Computed values

| formula | symmetry | case | method | remark | result |
|---|---|---|---|---|---|
| LuOI | P4/nmm | on the lattice of LaOI | DD-r2SCANH | - | computed E_g^dir 4.883 eV |
| CsKCd2P2 | P-3m1 | - | PBEsol | without LO-TO splitting | ω_max(Γ) 275 cm-1 |
| ZnHg3SSeTe2 | Cm, No. 8 | - | Stillinger-Weber (force field) | - | polycrystalline transverse sound velocity 1.561 km s⁻¹; Debye temperature Θ_D from the average sound velocity 170.9 K |
| B2 NiMn | - | +0.8% uniaxial strain along [110] | HSEsol | - | magnetic moment per atom 2.5 μ_B/atom |
| Ir4Mg4AlB | C2/m, No. 12 | - | r²SCAN | - | average of the 9 shortest interatomic distances from the Mg site 2.856 angstrom |
| LiIrS2 | R-3m | - | PBEsol | doubtful | static ε_r 35 |
| La2PdIrGa4 | Amm2, No. 38 | - | HSE12+SOC | - | cell volume per atom 21 Å^3/atom |
| Ca6GeO8 | Fm-3m, No. 225 | - | PBEsol | - | cell volume per atom 14 Å^3/atom |
| VFe2Cu | I-4m2 | on the lattice of VCuPd2 | r²SCAN | doubtful; without LO-TO splitting | ω_max(Γ) 232 cm-1 |
| KZrNO5 | C2/c, No. 15 | - | r²SCAN | - | cell volume per atom 12 Å^3/atom |
| LiSe2 | P21/c | - | SCAN | - | computed E_g^dir 0.602 eV |
| Cs2NaLiZn2O4 | Cm, No. 8 | - | PBEsol | - | lowest Γ-point phonon frequency excluding acoustic modes (imaginary reported as negative) 33.40 cm-1; average ε_∞ 3.948; zero-frequency electronic refractive index (directional average) 1.987 |
| K3Ta2PO9 | P-3m1, No. 164 | - | optB88-vdW | - | cell volume per atom 11 Å^3/atom |
| FeAl | Imma, No. 74 | +1% biaxial strain in the (001) plane | r²SCAN | - | longest Fe bond length in the first coordination shell 3.165 angstrom; out-of-plane strain normal to (001) -0.571 % |
| Sn3S2I2 | C2/m, No. 12 | - | r2SCAN+rVV10 | - | E_f -0.6 eV per atom |
| K2MoF5 | P4/mmm, No. 123 | - | HSE06 | not the ground state; doubtful: two programs disagree under PBEsol | E_f -2.7 eV per atom |
| CaSiAs2 | I-42d | - | mBEEF | - | E_f -0.7 eV per atom |
| In2Al2PSb3 | Pmm2, No. 25 | - | r²SCAN | - | highest zone-center phonon frequency of the computed cell 383.6 cm-1 |
| ScNiCuZn | F-43m, No. 216 | - | HSE06 | - | computed bandgap energy 0.0 eV |
| TaIrNi | Imm2, No. 44 | - | optB86b-vdW | - | computed bandgap energy 0.0 eV |
| TaW2Mo2C5 | P3m1 | - | LDA | - | average DOS within approximately ±0.2 eV of the Fermi level 0.285 states/eV per atom |
| ZrTaAs2 | P-6m2, No. 187 | - | PET-OMat-S (machine-learned potential) | - | compression modulus 133 GPa |
| Co2N | Pnnm, No. 58 | +2.4% biaxial strain in the (001) plane | LDA | - | average DOS within approximately ±0.2 eV of the Fermi level 0.861 states/eV per atom; total energy per atom referenced to zero strain 11.98 meV/atom; average in-plane stress (σ_xx + σ_yy)/2 (tensile > 0) 9.153 GPa |
| InGaAl2P4 | Pmm2, No. 25 | - | r²SCAN | without LO-TO splitting | ω_max(Γ) 435 cm-1 |
| CsSrH2F | P4/mmm, No. 123 | +2% biaxial strain in the (001) plane | PBEsol | - | total energy per atom referenced to zero strain 2.196 meV/atom; average in-plane stress (σ_xx + σ_yy)/2 (tensile > 0) 0.946 GPa |
| Ag3CuNi2Sn2 | Amm2, No. 38 | - | PBEsol | - | computed bandgap energy 0.0 eV |
| Au3SnBiSb | Cmcm, No. 63 | - | LDA | - | computed bandgap energy 0.0 eV |
| ScIn2Al | P4/mmm, No. 123 | on the lattice of YIn2Al | PBEsol | - | ρ(300 K) 18 uOhm cm |
| HgAlSeI | P3m1, No. 156 | on the lattice of HgAlTeI | DD-RSH-CAM | - | computed E_g^dir 2.166 eV |
| Cu2CdGeSSe3 | Cm, No. 8 | at 2 GPa | HSE06 | - | computed bandgap energy 1.2 eV |
| Hf2Ti2O | P4/mmm, No. 123 | -1% uniaxial strain along [110] | r²SCAN | without LO-TO splitting | ω_max(Γ) 480 cm-1 |
| Zr3CuAl3Sn2 | P-62m | - | optB88-vdW | doubtful: the average over energy may be far from the value at the Fermi level itself, and can even change the other way | average DOS within approximately ±0.2 eV of the Fermi level 0.252 states/eV per atom |